Q: What does r2SCAN give for Sc2WRu5B2 (P4/mbm, no. 127)?
A: The average Bader charge of Sc is 1.60 e, the average Bader charge of W is 0.68 e, the average Bader charge of Ru is -0.64 e and the average Bader charge of B is -0.35 e.

Q: What does r2SCAN+rVV10 give for Cs3Rb2KI6 (C2/m, no. 12)?
A: The average Bader charge of Cs is 0.81 e, the average Bader charge of Rb is 0.82 e, the average Bader charge of K is 0.84 e and the average Bader charge of I is -0.82 e.

Q: What does r2SCAN give for PtSc6Se5 (C2/m)?
A: The average Bader charge of Pt is -2.58 e, the average Bader charge of Sc is 1.64 e and the average Bader charge of Se is -1.45 e.

Q: What does r2SCAN give for LiRa4Bi3O12 (Im-3m, no. 229)?
A: The average Bader charge of Li is 0.93 e, the average Bader charge of Ra is 1.64 e, the average Bader charge of Bi is 2.54 e and the average Bader charge of O is -1.26 e.

Q: What does r2SCAN give for Co2NiCu (R-3m, no. 166)?
A: The average Bader charge of Co is 0.08 e, the average Bader charge of Ni is -0.10 e and the average Bader charge of Cu is -0.05 e.

Q: What does r2SCAN give for HfTiPd (I4mm, no. 107)?
A: The average Bader charge of Hf is 0.52 e, the average Bader charge of Ti is 0.97 e and the average Bader charge of Pd is -1.49 e.

Q: What does r2SCAN give for YIrIn4Ga (P4/mmm, no. 123)?
A: The average Bader charge of Y is 1.50 e, the average Bader charge of Ir is -1.38 e, the average Bader charge of In is 0.13 e and the average Bader charge of Ga is -0.65 e.

Q: What does r2SCAN+rVV10 give for C8H6ClNO3 (P43)?
A: The average Bader charge of C is 0.48 e, the average Bader charge of H is 0.20 e, the average Bader charge of O is -1.18 e, the average Bader charge of N is -1.26 e and the average Bader charge of Cl is -0.21 e.

Q: What does r2SCAN+U give for Sr2CeYCu2RuO10 (I4mm, no. 107)?
A: The average Bader charge of Sr is 1.65 e, the average Bader charge of Ce is 2.36 e, the average Bader charge of Y is 2.25 e, the average Bader charge of Cu is 1.14 e, the average Bader charge of Ru is 2.15 e and the average Bader charge of O is -1.23 e.

Q: What does r2SCAN give for Na2HfSnS4 (P2/m, no. 10)?
A: The average Bader charge of Na is 0.87 e, the average Bader charge of Hf is 2.23 e, the average Bader charge of Sn is 1.13 e and the average Bader charge of S is -1.27 e.

Q: What does r2SCAN give for HfMnRu2 (Fm-3m, no. 225)?
A: The average Bader charge of Hf is 1.57 e, the average Bader charge of Mn is 0.65 e and the average Bader charge of Ru is -1.11 e.

Q: What does r2SCAN+rVV10 give for C14H20ClN (P21, no. 4)?
A: The average Bader charge of C is 0.04 e, the average Bader charge of H is 0.07 e, the average Bader charge of N is -1.04 e and the average Bader charge of Cl is -0.78 e.